Zn2SnO4 (P4122):Ce_Sn 12.5%, 1.5×10²¹ cm⁻³ (periodic charge-neutral doping, pristine r2SCAN lattice constants, SOC not included) was studied in TASK on r2SCAN geometries (remark: not checked against measurements), where its calculated mean position of the second-lowest impurity band in the band gap with respect to the valence band top equals 2.72 eV, its calculated onset of the second-lowest impurity band in the band gap above the VBM equals 2.70 eV, its calculated maximum energy of the second-lowest defect band in the gap above the VBM equals 2.74 eV, its filling of the second-lowest dopant-induced band in the gap equals 0.0 %, its Ce-projected weight of the second-lowest impurity band within the bandgap equals 97 % and its Ce neighbor projection of the second-lowest in-gap impurity band equals 2 %.
C2H5 adlayer on the Al-terminated NiAl (100) facet (slab cell with a surface area of 1.0 nm²) was studied in r2SCAN+rVV10//rev-vdW-DF2 (remark: not checked against measurements; a forced packing, past saturation), where its adsorbate formation energy averaged over the layer, 10.0 nm⁻², with chemical potentials set by CH4(g) and H2(g) equals 1.47 eV and its adsorbate formation energy averaged over the layer, 12.1 nm⁻², with chemical potentials set by CH4(g) and H2(g) equals 2.39 eV.
polar orthorhombic (Pca21) ZrO2 with Mg on 6.25% of the cation sites and W on 6.25% of the cation sites (no applied stress, one quasirandom Zr28Mg2W2O64 supercell, single-domain homogeneous reversal by way of the T phase (P4_2/nmc)) was studied in r2SCAN+rVV10 (remark: not checked against measurements), where its barrier height for polarization switching equals 31.1 meV per formula unit, its end-point energy difference of the switching path (final minus initial) at fixed dopant arrangement equals -2.2 meV per formula unit and its half of the polarisation reversal 2P_s along the c-axis equals 52.7 μC/cm².
Pb(Ga) in wurtzite GaN (net charge +1 e) was studied in PBEsol (partly with r2SCAN force constants) + T-matrix (remark: not checked against measurements; the defect's scattering is probably a little low; a charged defect's resonance can depend on the cell's size; from a small supercell, whose images affect the defect strongly), where its ν_res, lowest resonant scattering frequency of phonons, sharp or broad, from phase shifts equals 2.8 THz.
Within binary-encounter-Bethe (BEB) theory on G0W0 levels//ωB97X-D3(BJ), gaseous AlH2(NEtMe) (name: (ethylmethylamido)dihydridoaluminium) (remark: this method missed its lab check) is found to have a peak value of the total electron ionisation cross-section Q_ion of 15.3 Å².
The Sc(Hf)-Li(i) complex in monoclinic HfO2 (P2_1/c) (charge +1, spin 1/2, about C1 symmetry, nucleus: Hf with 7 O at 2.04 to 2.21 Å, 2.21 Å from the atom with the most spin) was studied in PBEsol on HSE06 geometries (remark: the isotropic part lacks core polarization), where its A_iso(¹⁷⁷Hf) equals -9.26 MHz and its dipolar ¹⁷⁷Hf hyperfine coupling constant T (A∥ = a_iso + 2T) equals -0.18 MHz.
Within ωB97X-D3(BJ), gaseous PdF(acac)⁺ (doublet, cation of: (acetylacetonato)fluoropalladium) is found to have a vibrational zero-point energy of 3.105 eV.
a short-circuited HfN(111)/Hf0.5Zr0.5O2(001)/HfN(111) capacitor with a polar Pca2_1 film and N-terminated electrodes (8 cation planes thick, ordered alloy, rock-salt HfN strained to fit the film, abrupt single-domain model, polarization counted from cubic fluorite, at the interface that the polarization points toward) was studied in r2SCAN+rVV10 (remark: not checked against measurements; the electrode is strained by up to 5.3%; an electrode reconstructed; the film reconstructed here), where its height of the first electrode layer above the film's outermost cations equals 3.32 Å, its buckling Δz of the first electrode plane equals 2.88 Å, its areal Bader charge density of the nearer half of the electrode equals -1.02 e/nm², its mean O Bader charge (outermost O sites of the film) equals -1.30 e and its maximum height of the film's O atoms above its outermost cation plane equals 1.43 Å.
gaseous TaPhF4 (name: tetrafluoro(phenyl)tantalum) was studied in binary-encounter-Bethe (BEB) theory on G0W0 levels//ωB97X-D3(BJ) (remark: not checked against measurements), where its peak value of the total electron ionisation cross-section Q_ion equals 21.6 Å² and its electron kinetic energy at the ionisation cross-section peak (E_peak) equals 88 eV.
A C atom (bonded to 2 H, O and C) of intact adsorbed EtOH on bare amorphous Al2O3 (coverage 0.90 per nm²) was studied in HSE06 ΔSCF on r2SCAN+rVV10 geometries (remark: not checked against measurements; one small patch, and a learned potential made the glass; at best metastable, as a reacted form is lower), where its C 1s CLS relative to the free EtOH molecule, C bound to 2 H, O and C equals 0.99 eV.
Within B2GP-PLYP-D3(BJ)//ωB97X-D3(BJ), the electron-induced cleavage of a free Cr(CO)5(N2) molecule into neutral Cr(CO)4(N2), the CO⁺ fragment ion and 2 outgoing electrons (remark: this method's mean absolute error is over its lab check's limit) is found to have a thermochemical reaction threshold ΔE(0 K) of 15.91 eV.
Bismuth diffusion by exchange with a vacancy in Ni2Al3 (P-3m1) (Bi substituting for Ni together with an Ni vacancy as the initial state, whose lowest-energy solute-vacancy complex places Bi on an Al site) was studied in r2SCAN (remark: this method missed its lab check; an upper bound), where its Q at fixed vacancy concentration equals 1.21 eV.
The etch step (*Ge)(*Si)GeCl2 + Cl(g) → (*Ge)GeCl3 + *Si• (Cl• breaking the Ge-Si back bond, from the Ge side; once the site has reacted with 1 Cl2) on Si0.5Ge0.5(100) 2×1 with a single Cl bonded to each dimer atom (at a site where one Ge atom starts bonded to Cl at 2.18, Cl at 2.27, Si at 2.44, Ge at 2.53 Å, 1.22 nm² cell) was studied in HSE06-D3(BJ)//r2SCAN+rVV10 with a ωB97M-V cluster correction (remark: r2SCAN+rVV10 missed its lab check on barriers; includes the strain of a crowded layer; one random arrangement of the alloy; semilocal DFT tends to lower or remove radicals' barriers; the path was followed in a higher electronic state; the saddle may be that of another motion), where its barrier height measured from the adsorbed state equals 0.23 eV and its Eb,rev equals 2.15 eV.
Within ωB97M-V/SMD//B3LYP-D4, the Si(OSiH3)(SiH3)2-SiH3 + HF2⁻ reaction in water (Si-Si cleavage, cluster model of Si under native SiO_x) (3 extra explicit H2O, [etchant] = 1 M, associative pathway) (remark: this method missed its lab check) is found to have a ΔG‡(25 °C, largest rise from reactants or any earlier minimum) of 74.2 kJ mol⁻¹, a log10(k_Eyring/s⁻¹) per bond at 25 °C with 1 mol/L etchant of -0.2 and a log10 of the bimolecular Eyring rate constant per bond (L mol⁻¹ s⁻¹, 25 °C, dilute limit) of -0.2.
Within HSE06, Fe(Mg) in MgO (Fm-3m) (charge -1, spin 3/2, about D2h symmetry, nucleus: O with 5 Mg at 2.01 to 2.09 Å and 1 Fe at 2.22 Å, 2.22 Å from the atom with the most spin, mean of 2 alike) is found to have a ¹⁷O principal hyperfine coupling constant (smallest in magnitude) of -7.88 MHz, a ¹⁷O HFC principal value Aii (second largest in magnitude) of -9.97 MHz, a largest-magnitude principal value of the ¹⁷O hyperfine tensor of -13.1 MHz and a core-polarisation term of the isotropic ¹⁷O HFCC of 0.84 MHz.
Within r2SCAN ΔSCF, an N atom (bonded to 6 Ti at 2.10 to 2.20 Å; 2.9 Å from the defect's centre; 4.3 Å into the electrode from the electrode's other outer plane) at O on N's site (4.3 Å into the electrode from the electrode's outer plane) in a stack of monoclinic ZrO2(010) between TiN(001) electrodes with 5.5 more O per nm² (remark: atoms' shifts narrowly missed their lab check; one small model of the interface) is found to have an EB(N 1s, with defect) − EB(N 1s, same atom without defect) of -0.05 eV.
Cleavage fracture on a (001) plane decorated with Sn_Si substitutional defects in MoSi2 (I4/mmm) (C11b-type structure, Sn coverage 2.44 nm⁻² (1 per 4 in-plane primitive cells), neutral supercell, cut across a 1.33 Å interplanar gap, both faces Si-terminated) was studied in PBEsol on rescaled r2SCAN geometries (remark: not checked against measurements), where its change in relaxed cleavage energy per tin atom (energy of segregation from the crystal to the cleaved surface, negative means embrittlement) equals -2.48 eV, its relative change in relaxed work of separation with respect to the pure crystal equals -18.5 % and its ideal work of separation to form two relaxed surfaces equals 4.30 J/m^2.
a 5-atom Ta cluster on monolayer MoTe2 (unreacted with the surface) was studied in PBEsol (remark: the same calculation in r2SCAN+rVV10 missed its lab check; the flat form isn't level), where its energy change on going from the flat-lying to the heaped or upright form equals -1.96 eV.
Within G0W0@ωB97X-D3(BJ)//ωB97X-D3(BJ), gaseous Rh(allyl)(CO)2 (name: (allyl)dicarbonylrhodium) (remark: not checked against measurements) is found to have an electron binding energy of occupied level 1, numbered downward from the highest with degenerate levels taken together of 7.9 eV, an electron binding energy of occupied level 2, numbered downward from the highest with degenerate levels taken together of 8.9 eV, an electron binding energy of occupied level 3, numbered downward from the highest with degenerate levels taken together of 9.5 eV, an electron binding energy of occupied level 4, numbered downward from the highest with degenerate levels taken together of 9.6 eV, an electron binding energy of occupied level 5, numbered downward from the highest with degenerate levels taken together of 11.7 eV and an electron binding energy of occupied level 6, numbered downward from the highest with degenerate levels taken together of 13.7 eV.
An added F atom (bonded to 2 Hf at 2.07 to 2.18 Å with an angle of 100°; 1.0 Å into the amorphous HfO2 from the interface) at an O vacancy with added F (charge +1; 1.0 Å into the amorphous HfO2 from the interface) in a stack of a-HfO2 on monolayer MoS2 was studied in HSE06 on HSE06+D3(BJ) geometries (remark: one small model of the interface), where its ground-state intrinsic atomic orbital (IAO) charge on the fluorine atom equals -0.50 e.
the elementary step SiH2I2* → SiHI2* + H* on NiSi(111) (Ni/Si termination, I precoverage 5.2 nm⁻²) (slab cell with a surface area of 1.16 nm²) was studied in RPBE//rev-vdW-DF2 (remark: the layer rearranges into a higher form than its reference, and a lower one may exist; an adsorbed state may be short-lived), where its reverse activation energy relative to the separately adsorbed products equals 0.54 eV.
Ca2Pt2Cd (Immm) was studied in r2SCAN+SOC + Boltzmann transport (remark: the same calculation in r2SCAN missed its lab check), where its electron-phonon resistivity at 373 K along [100] equals 12.1 micro-ohm cm, its ρph along the b axis at 373 K equals 17.6 micro-ohm cm, its phonon-limited electrical resistivity along c at 373 K equals 19.0 micro-ohm cm and its direction-averaged phonon-limited resistivity at 373 K equals 15.6 micro-ohm cm.
Within RPBE at r2SCAN's lattice, the Ca(Y)-N(O) complex in bixbyite Y2O3 (charge +3, C1 symmetry, local vibrational mode: the 2nd highest of 3, an asymmetric O-N-O stretch) (remark: its lab check passed, but had no case like this) is found to have a harmonic wavenumber of 857 1/cm.
a single Ta adatom on single-layer WSe2 with its in-plane lattice constant expanded by 1.5% in both directions was studied in PBEsol (remark: the same calculation in r2SCAN+rVV10 missed its lab check on barriers; a closer site of lower spin may have been missed; the adatom is metastable, as it's lower once it enters or rearranges the surface; it may sink or react before it hops), where its hopping diffusion barrier E_hop along the lowest-barrier direction equals 0.786 eV.